Simulation summary

compound, system, theory, remark, segregation energy relative to a substitutional site in bulk CuAl2 (negative = favorable segregation) [eV]
Si on the Al sublattice at the Σ5 (310)[001] symmetric tilt GB of θ-phase CuAl2, "segregation site: most compressed Al, boundary area per solute atom = 0.91 nm²", r2SCAN meta-GGA, not checked against measurements, -0.12